First-principles data

selenium adatom on a free-standing trigonal-prismatic (2H) MoSe₂ monolayer was studied in HSE, where its stable charge state at midgap Fermi level equals 0.00 e and its one and only stable charge state equals 0.00 e. Within LAK on r²SCAN geometries, a Ga atom (neighbours O at 1.82, 1.84, 1.92 and 2.04 Å; nearest metal Ga at 2.83 Å; 1.94 Å from the defect) at an O vacancy (charge +1; the missing O was bonded to 2 Ga; nearest metals Ga at 1.8 Å, Ga at 1.9 Å, Ga at 2.6 Å, Ga at 3.6 Å and Ga at 3.6 Å) in amorphous Ga2O3 (remark: not checked against measurements; a learned potential made the glass; the structure isn't a minimum in HSE06; the isotropic part lacks core polarization; this form is never the stable one in HSE06) is found to have an isotropic ⁶⁹Ga hyperfine interaction A_iso of 207 MHz, a smallest-magnitude principal component of the ⁶⁹Ga HFC tensor of 180 MHz, a ⁶⁹Ga HFC tensor principal value of intermediate magnitude of 182 MHz and a principal ⁶⁹Ga HFCC (largest in magnitude) of 261 MHz. a free pair of neutral yttrium and tantalum atoms (lowest electronic state found, relative to the separate atoms) was studied in scalar-relativistic ωB97M-V (remark: not checked against measurements), where its interaction potential at an internuclear distance of 0.35 Å equals 9612.6 eV, its interaction potential at an internuclear distance of 0.4 Å equals 6592.8 eV, its interaction potential at an internuclear distance of 0.45 Å equals 4643.2 eV, its interaction potential at an internuclear distance of 0.5 Å equals 3295.6 eV, its interaction potential at an internuclear distance of 0.6 Å equals 1721.7 eV and its interaction potential at an internuclear distance of 0.7 Å equals 975.7 eV. rock salt AlN with Ca on 4.17% of the cation sites and Ta on 2.08% of the cation sites (stress-free, one quasi-random Al45Ca2TaN48 cell) was studied in r²SCAN+rVV10, where its effective coordination number of N equals 5.9 and its mean interatomic distance from N to its bonded neighbors equals 2.035 Å. dissociative attachment (e + Ni(NH₂) → NH₂⁻ + Ni, gas phase) was studied in CCSD(T)//ωB97X-D3(BJ) (remark: not checked against measurements; spin-contaminated), where its thermochemical threshold E_th(0 K) equals 2.16 eV. Cleavage fracture on (110) planes in nickel monoaluminide (NiAl) (Pm-3m) (cut between atomic planes 2.02 Å apart, with Ni and Al outermost on both sides) was studied in r²SCAN+rVV10 on r²SCAN geometries (remark: not checked against measurements), where its Griffith work of fracture after relaxation in a 1×1 in-plane cell (both fracture surfaces together) equals 4.05 J/m^2, its sum of the unrelaxed surface energies of the two cleavage faces (γ_1 + γ_2) equals 4.23 J/m^2 and its rigid-block cohesive strength estimated at the separation of maximum traction in r2SCAN equals 29.2 GPa. the addition reaction WO₂Cl₂ + N₂H₄ → WO(NH₂NH)(OH)Cl₂ in the gas phase was studied in ωB97X-D3(BJ), where its W Hirshfeld charge (first reactant) equals 0.78 e, its length of the reacting H–N bond in the second reactant equals 1.02 Å and its H–N Mayer bond order in the second reactant (reacting bond) equals 0.99. Within ωB97M(2)//PBE0-D3(BJ), the gas-phase reaction Nb(NMe2)5 + HF → NbF(NMe2)4 + HNMe2 (remark: not checked against measurements) is found to have an enthalpy change of the reaction at 298 K of -105.6 kJ mol⁻¹. the gas-phase dissociative electron attachment e⁻ + GaHFCl → GaHF + Cl⁻ was studied in B2GP-PLYP-D3(BJ)//ωB97X-D3(BJ) (remark: not checked against measurements), where its thermochemical threshold E_th(0 K) equals 0.81 eV. Within RPBE//rev-vdW-DF2, the dissociation of adsorbed CH₂CHCH into adsorbed CH₂CHC and H on Ir(211) is found to have an activation energy (E_a) relative to the adsorbed reactant state of 0.97 eV. the gas-phase dissociative electron attachment e⁻ + SbCl2(SMe) → SbCl2⁻ + SMe was studied in r²SCAN-D4//ωB97X-D3(BJ) (remark: not checked against measurements; a ground state's spin is unsure), where its thermochemical threshold E_th(0 K) equals 0.73 eV. A Zn atom (neighbours O at 1.89, 1.96 and 2.06 Å; H at 1.63 Å; nearest metal Zn at 2.79 Å; 1.63 Å from the defect) at interstitial H (charge 0; as H on metal; nearest metals Zn at 1.6 Å, Zn at 1.8 Å, Zn at 2.4 Å, Zn at 3.2 Å and Zn at 3.3 Å) in amorphous oxide with a metal composition of In:Ga:Zn = 5:1:6 was studied in r²SCAN (remark: a learned potential made the glass; the structure isn't a minimum in HSE06; the isotropic part lacks core polarization; this form is never the stable one in HSE06), where its ⁶⁷Zn isotropic hyperfine parameter A_iso equals 27.5 MHz, its ⁶⁷Zn HFC tensor principal value of least magnitude equals 18.7 MHz, its ⁶⁷Zn HFC tensor principal value of intermediate magnitude equals 22.7 MHz and its principal ⁶⁷Zn hyperfine coupling constant of largest magnitude equals 41.2 MHz.